With r2SCAN with semicore states, we obtain for an O atom (bonded to 1 In and 2 Ga at 1.81 to 2.14 Å) in low-density amorphous InGaZnO₄ (5.24 g/cm³) (defect-free, quenched sample 2) (remark: such values missed their lab check; a learned potential made the glass) a quadrupole coupling C_Q of ¹⁷O of 5.19 MHz.